r2SCAN+rVV10 run on (2×1) Si(100) with one fluorine atom chemisorbed on each atom of the surface dimers, etch step (*Si)2SiF2 + HCl(g) → (*Si)SiClF2 + *SiH (HCl breaking the Si-Si back bond; once the site has reacted with 1 F2), 1.18 nm² cell finished: zero-point correction to the activation barrier (from the adsorbed state) = -0.10 eV, zero-point correction to the transition-state energy (relative to the separated reactants) = -0.07 eV, zero-point correction to the adsorption energy before reaction = 0.04 eV, zero-point correction to the reaction energy (from the separated reactants to the product) = 0.07 eV